DFT results

Crystal	Symmetry	Method	Bulk modulus K [GPa]
rhodium aluminum boride (Rh$_6$Al$_2$B)	Fm-3m	PET-MAD-S 1.6 (machine-learned potential)	229
titanium vanadium ruthenium carbide (TiVRuC)	P-3m1	MACE-MPA-0 (machine-learned potential)	218